Computed values

DFT-PBEsol gives neutral Ir on the B site in IrCuB (Fdd2) (vs. pure elements, 24 atoms/cell) an energy of formation of 4.35 eV.
DFT-HSE06 gives a (001)-oriented magnesium metavanadate surface (C2/c) (10.8-Å-thick slab) an electron affinity χ of 4.88 eV.
r2SCAN+SOC gives WIr2Ga (P4/mmm) (remark: doubtful: it includes the strain energy of another functional's geometry) a formation energy of -0.37 eV/atom.
DFT (LDA) gives the (11-20) surface of C40 TiSi2 (P6222) (8.6 Å film) (remark: doubtful: it includes the strain energy of another functional's geometry) a surface formation energy of 2.11 J/m^2.
PET-MAD-S 1.6 (machine-learned potential) predicts that Ga-site Si in AgCu2GaS4 (I-42m) (sublattice concentration 1/4) has a substitution energy of -0.37 eV.
DFT-r2SCAN predicts that a (010)-oriented HfNiGe surface (Pnma) (5.7-Å-thick slab) has a workfunction of 4.45 eV.
SOGGA11 predicts that Sr4Se3 (C2/m) has a mean density of states in a window of roughly ±0.4 eV centred on E_F of 0.290 states/eV per atom.
SG4 predicts that the (11-20) surface of ZrHgS2 (R-3m) (7.2 Å film) (remark: doubtful: it includes the strain energy of another functional's geometry) has a surface formation energy of 0.50 J/m^2.
SCAN+rVV10 predicts that Sc4CP2 (Pbam) (remark: doubtful: it includes the strain energy of another functional's geometry) has a formation energy of -1.23 eV/atom.
MS-B86bl gives a (010)-oriented Y2Cu2O5 surface (C2/m) (5.8-Å-thick slab) (remark: doubtful: it includes the strain energy of another functional's geometry) a surface formation energy of 1.00 J/m^2.
r2SCAN+D3(BJ) gives neutral P on the Al site (site 5 of 5) in InAl5N5P (P3m1) (48-atom supercell) a mean density of states in a window of roughly ±0.4 eV centred on E_F of 0.048 states/eV per atom.
DFT-r2SCAN gives a neutral vacant Pd site (site 2 of 3) in Pd5In6 (C2/m) (palladium-rich, 33 atoms/cell) an energy of formation of 1.10 eV.
MACE-MPA-0 (machine-learned potential) predicts that Ga-site Al in La2Ni3Ga2 (P2_1/m) (sublattice concentration 1/8) has a substitution energy of 0.05 eV.
rMS-RPBEl predicts that Os substituting for Fe in FeSi (Pm-3m) (6.25% Os) has a mean density of states in a window of roughly ±0.4 eV centred on E_F of 0.324 states/eV per atom.
DFT-HSE06 gives a neutral vacant Zn site in ordered Mg0.875Zn0.125 (P3m1) (72-atom supercell) a mean density of states in a window of roughly ±0.4 eV centred on E_F of 0.305 states/eV per atom.
r2SCAN+D3(BJ) predicts that TaSnSe4 (C2/m) (remark: doubtful: the average over energy may be far from the value at the Fermi level itself, and can even change the other way) has a mean density of states in a window of roughly ±0.4 eV centred on E_F of 0.312 states/eV per atom.
SCAN+rVV10 predicts that Pb2TiRuO6 (Pm) (remark: doubtful: the cell and its end members may not have kept one structure) has an energy of mixing ΔE_mix (reference states: PbRuO3 and PbTiO3, both in space group P21/m) of 27.99 meV per atom.
DFT-PBEsol predicts that MgBeC (F-43m) has a reciprocal of the direction-averaged inverse hole effective mass of 0.412 mₑ and an energy of mixing ΔE_mix (reference states: Mg2C and Be2C, both in space group Fm-3m) of 246.3 meV per atom.
rev-vdW-DF2 gives a neutral vacant W site (10-fold site) in W2B3 (Imm2) (25-atom supercell) a mean density of states in a window of roughly ±0.4 eV centred on E_F of 0.243 states/eV per atom.
DFT-HSE06 gives Fe substituting for Cu in chalcopyrite CuGaS2 (I-42d) (1 in 8) a calculated largest energy gap near the Fermi level of 1.242 eV, a calculated HOMO-LUMO energy gap ΔE_HL of 1.242 eV, a net spin magnetisation per cell of 3 Bohr magnetons and a maximum local spin moment of 2.721 Bohr magnetons. Experiment gives undoped CuGaS2 (chalcopyrite, I-42d) a band gap of 2.38 eV (298 K).
r2SCAN+SOC predicts that Zn substituting for Cu (5-fold site) in LaCu2SnSb (Cmme) (1 in 12) (remark: doubtful: it includes the strain energy of another functional's geometry) has a substitution energy of 0.49 eV.
DFT (LDA) gives a neutral Sn vacancy (3-fold site) in PbCdSn2S4 (Pm) (32-atom cell, from the pure elements) (remark: doubtful: it includes the strain energy of another functional's geometry) an energy of formation of 1.34 eV.
DFT-r2SCAN gives InGa4AsSb4 (R3m) a mean density of states in a window of roughly ±0.4 eV centred on E_F of 0.044 states/eV per atom.
PET-MAD-S 1.6+D3(BJ) (machine-learned potential) gives BeZnTe2 (Pmc2_1) a shear modulus (VRH average) of 30.88 GPa, a Young's modulus E in the Hill approximation of 77.43 GPa, a ν_VRH of 0.254, a polycrystalline longitudinal sound velocity of 4.140 km/s, a transverse sound velocity v_t of the polycrystalline aggregate of 2.378 km/s and a Θ_D (elastic) of 268.7 K.